Simulation summary

Crystal & Space group & Case & Functional & Remark & Result \\
\hline
Fe₅Co₆Ga & Cmmm, No. 65 & - & MACE-MPA-0 (machine-learned potential) & - & shear modulus (Hill average) 106.5 GPa; Young's modulus (Hill average) 272.4 GPa; Poisson's ratio (Hill average) 0.279; longitudinal speed of sound in a polycrystal 6.479 km/s; transverse speed of sound in a polycrystal 3.587 km/s; elastic Debye temperature 523.4 K \\
CsRb₃Zn₂Sn₂ & Pm, No. 6 & - & PET-OMAD-S (machine-learned potential) & - & shear modulus (Hill average) 6.39 GPa; Young's modulus (Hill average) 16.40 GPa; Poisson's ratio (Hill average) 0.283; longitudinal speed of sound in a polycrystal 2.296 km/s; transverse speed of sound in a polycrystal 1.262 km/s; elastic Debye temperature 123.3 K \\
LaSO & Cmce, No. 64 & sheared by +2.4% between the [100] and [001] axes & PBEsol & - & energy relative to the unstrained cell 1.128 meV/atom; shear stress 0.796 GPa \\
CaAl₂Te₄ & I422, No. 97 & biaxial ε_∥ = +2%, (110) plane & PBEsol & - & volume 31.1 Å³ per atom \\
BeZn₆Te₇ & R3, No. 146 & - & r2SCAN-L & - & hole mass (harmonic mean over directions) 0.255 m_e \\
Co₅O₈ & F-43m, No. 216 & - & optB88-vdW & - & magnetic moment 0.38 μB per atom \\
Co₂Pd₃Pt₄ & C2/m, No. 12 & - & PBEsol & - & mean distance from the Pt site to its 12 nearest neighbours 2.712 Å \\
IrRhSi₂ & P2₁/m, No. 11 & biaxial ε_∥ = +1%, (010) plane & r2SCAN & - & volume 14.0 Å³ per atom \\
TiVN₂ & R-3m, No. 166 & - & RPA@r2SCAN & - & formation energy -1.42 eV per atom \\
In5Ga2Sb7 & R3m & - & PBEsol & - & formation energy -0.07 eV per atom \\
Co₅Ru₂ & C2/m, No. 12 & - & SevenNet-0 (machine-learned potential) & without LO-TO splitting & highest zone-center phonon 237 cm⁻¹ \\
MnCoB2 & Pmc21 & - & PBEsol & - & density 7.199 g/cm³; mean distance to the nearest neighbour 1.955 Å; lattice constant a 2.998 Å; lattice constant b 3.952 Å; lattice constant c 5.276 Å; mean distance from the Mn site to its 7 nearest neighbours 2.129 Å \\